boron-assisted abstraction MoOF4* + B* → MoOF3* + BF* on Mo(110) precovered with 23.2 B per nm², 1.12 nm² cell
functional: harmonic transition-state theory on RPBE//rev-vdW-DF2
remark: the barrier may be too high, as the path starts above the reactants' lowest state; the barrier may be too low, as DFT didn't follow the whole path; DFT didn't follow the whole path; may be too fast, as any rise to the separated fragments isn't counted
log10 of the forward reaction rate per site in s⁻¹ at unit coverages and 200 °C: 7.1
log10 of the forward reaction rate per site in s⁻¹ at unit coverages and 300 °C: 8.1
log10 of the forward reaction rate per site in s⁻¹ at unit coverages and 400 °C: 8.8

reaction Ru(CH2CHCH2)(cod)* → Ru(cod)* + CH2CHCH2* on Ru(0001), cod: 1,5-cyclooctadiene
functional: harmonic transition-state theory on rev-vdW-DF2
remark: this method missed its lab check on barriers; the saddle has no imaginary mode on a rigid slab
lg(k_fwd/s⁻¹) at 200 °C: 11.2
lg(k_fwd/s⁻¹) at 300 °C: 11.7
lg(k_fwd/s⁻¹) at 400 °C: 12.0
log10 of the reverse rate coefficient in s⁻¹ per surface site at 300 °C, for unit coverages of the reacting species: 9.0